Calculated properties

r2SCAN+rVV10 gives Ta2Fe4ZnSi (space group P4/mmm) a magnetic moment per atom of 0.0 Bohr magnetons per atom.
DFT-r2SCAN predicts that MnFe2CoAl4 (space group P4/mmm) has a mean atomic volume of 13 A^3/atom.
DFT-r2SCAN predicts that the (11-2) surface of Zn2I5Cl (space group C2) has a γ_surf of 0.1 J/m^2.
DFT-r2SCAN predicts that FeGeS (space group Pmn21) has a ΔE_f of -0.2 eV atom⁻¹.